Calculated properties

BiNaO2 in Fdd2, #43 / r2SCAN+rVV10 / density: 7.30 g/cm³ / energy above competing phases: 40 meV/atom / cohesive energy: 3.83 eV/atom
AlMnY in P4/nmm, #129 / r²SCAN / volume: 22 Å³/atom
Co4MgPr in F-43m, #216 / r²SCAN / volume: 15 Å³/atom
CePt2Si2 in P4/nmm, #129 / PBEsol / density: 11.29 g/cm³ / states at Fermi level: 0.69 per eV per atom
Ag2CdHf in Fm-3m, #225 / r²SCAN / density: 11.30 g/cm³ / energy above competing phases: 78 meV/atom / cohesive energy: 3.30 eV/atom / states at Fermi level: 0.38 per eV per atom
huntite-type B4Fe3O12Y in R32, #155 / r2SCAN+U / density: 4.09 g/cm³ / energy above competing phases: 17 meV/atom
MnO2 in C2/m, #12 / r2SCAN+U / magnetic moment: 0.2 μB/atom
Cs2Se4W in Fd-3m, #227 / r²SCAN / density: 4.39 g/cm³ / energy above competing phases: 182 meV/atom / cohesive energy: 3.66 eV/atom
AsF6Li in R-3, #148 / r2SCAN+U / formation energy: -2.6 eV/atom
CrCs2MnO4 in C222_1, #20 / PBE / largest atomic moment: 3.60 μB / magnetisation: 0.23 T / lead of parallel spins over the best other order: 40 meV per magnetic atom
Al2Mn8Si2V3W in P4/mmm, #123 / PBEsol / volume: 12 Å³/atom
double perovskite Ba2NiO6W / r²SCAN / density: 7.75 g/cm³ / energy above competing phases: -30 meV/atom / cohesive energy: 6.00 eV/atom